{"formula": "amorphous Ga2O3", "case": "O atom (bonded to 3 Ga at 1.79 to 1.99 Å) (the lower in coupling of 2 such), defect-free, quenched sample 6", "xc": "HSE06 on r²SCAN geometries", "remark": "such values missed their lab check; a learned potential made the glass", "C_Q(¹⁷O) [MHz]": 5.06}
{"formula": "zinc blende gallium antimonide", "sg": "No. 216", "case": "antimony-site sulfur, charge +1, Td symmetry, local vibrational mode: the only one, mostly of atoms other than the defect's S, in a phonon gap", "xc": "HSE06 at r²SCAN's lattice", "remark": "its lab check passed, but had no case like this", "harmonic frequency calculated in the 64-atom host supercell with one k-point [cm⁻¹]": 173}
{"formula": "Si diffusion along the coincidence interface of Cu(111) with β-Si3N4(0001)", "case": "matched at 9:1 surface cells, rotated by 0°, Si3N4 strained by -0.3% and -0.3%", "xc": "DFT (r2SCAN)", "remark": "this method missed its lab check; an idealized interface", "Em of the substitutional Si–Cu vacancy pair along [-101] [eV]": 1.42, "Em of the substitutional Si–Cu vacancy pair along [1-21] [eV]": 1.42}
{"formula": "splitting of chemisorbed CH3N(CH3)CH2CHNCH2 into adsorbed CH3N(CH3)CH2CHNCH and a hydrogen adatom on Al-terminated NiAl(100)", "xc": "optB88-vdW//rev-vdW-DF2", "remark": "not checked against measurements", "ΔE of reaction with adsorbates at infinite separation [eV]": -0.15}